compound & space group & theory & result \\
\hline
I6 Mn1 Na1 Rb2 & R$\bar{3}$m & DFT-HSE06 & maximum absolute local magnetic moment on Mn (atomic-sphere integration) 4.41 μB \\
Hf1 Mn1 O6 Sr2 & Fm$\bar{3}$m & DFT-HSE06 & maximum absolute local magnetic moment on Mn (atomic-sphere integration) 2.59 μB \\
B4 Bi1 Cr3 O12 & R32 & DFT-HSE06 & maximum absolute local magnetic moment on Cr (atomic-sphere integration) 2.45 μB \\
Cu2 O24 P6 Sn1 V3 & P1 & DFT-HSE06 & maximum absolute local magnetic moment on V (atomic-sphere integration) 1.44 μB; maximum absolute local magnetic moment on Cu (atomic-sphere integration) 0.74 μB \\
Br3 Fr1 Mn1 & P6$_{3}$/mmc & DFT-HSE06 & maximum absolute local magnetic moment on Mn (atomic-sphere integration) 4.55 μB \\
V2Se & P4/nmm & DFT-HSE06 & maximum absolute local magnetic moment on V (atomic-sphere integration) 1.41 μB; maximum absolute local magnetic moment on Se (atomic-sphere integration) 0.13 μB \\
Ni1 Pt2 Sn1 & I4/mmm & DFT-HSE06 & maximum absolute local magnetic moment on Ni (atomic-sphere integration) 1.13 μB \\
AgS2O7 & P-1 & DFT-HSE06 & maximum absolute local magnetic moment on Ag (atomic-sphere integration) 0.58 μB \\
Cu2 K1 O4 Y1 & P4/mmm & DFT-HSE06 & maximum absolute local magnetic moment on Cu (atomic-sphere integration) 0.65 μB \\
Cd1 F6 Mn1 Sr1 & P4$_{2}$nm & DFT-HSE06 & maximum absolute local magnetic moment on Mn (atomic-sphere integration) 4.29 μB \\
Br1 Cl6 K2 U1 & P1 & DFT-HSE06 & maximum absolute local magnetic moment on U (atomic-sphere integration) 1.06 μB \\
Li4NiSi2O7 & P1 & DFT-HSE06 & maximum absolute local magnetic moment on Ni (atomic-sphere integration) 1.67 μB \\
Be1 Co1 O6 Si2 & Ibam & DFT-HSE06 & maximum absolute local magnetic moment on Co (atomic-sphere integration) 2.55 μB \\
Ir1 Mg2 O8 Rh1 & Cmmm & DFT-HSE06 & maximum absolute local magnetic moment on Rh (atomic-sphere integration) 0.83 μB; maximum absolute local magnetic moment on O (atomic-sphere integration) 0.40 μB \\
O9 P3 Ru1 & P$\bar{1}$ & DFT-HSE06 & maximum absolute local magnetic moment on Ru (atomic-sphere integration) 0.66 μB \\
C$_{13}$H$_{10}$CuN$_{2}$O$_{4}$ & P2$_{1}$ & DFT-HSE06 & maximum absolute local magnetic moment on Cu (atomic-sphere integration) 0.77 μB \\
Cu1 F4 Tl1 & I4/mcm & DFT-HSE06 & maximum absolute local magnetic moment on Cu (atomic-sphere integration) 0.79 μB; maximum absolute local magnetic moment on Tl (atomic-sphere integration) 0.12 μB \\
Ga2 In1 Mo1 O6 & C2/c & DFT-HSE06 & maximum absolute local magnetic moment on Mo (atomic-sphere integration) 1.76 μB \\
Sb2P5O16 & Pc & DFT-HSE06 & maximum absolute local magnetic moment on Sb (atomic-sphere integration) 0.17 μB; maximum absolute local magnetic moment on O (atomic-sphere integration) 0.12 μB \\
K3Mn2Br2Cl5 & I4/mmm & DFT-HSE06 & maximum absolute local magnetic moment on Mn (atomic-sphere integration) 4.44 μB \\
Ca9Y3Co4O24 & P1 & DFT-HSE06 & maximum absolute local magnetic moment on Co (atomic-sphere integration) 1.75 μB; maximum absolute local magnetic moment on O (atomic-sphere integration) 0.48 μB \\
Co(BF4)2 & C2/c & DFT-HSE06 & maximum absolute local magnetic moment on Co (atomic-sphere integration) 2.65 μB \\
LiBaFeF6 & P312 & DFT-HSE06 & maximum absolute local magnetic moment on Fe (atomic-sphere integration) 4.12 μB \\
Cu3 Ni4 O12 Zn1 & Im$\bar{3}$ & DFT-HSE06 & maximum absolute local magnetic moment on Ni (atomic-sphere integration) 0.97 μB; maximum absolute local magnetic moment on O (atomic-sphere integration) 0.10 μB \\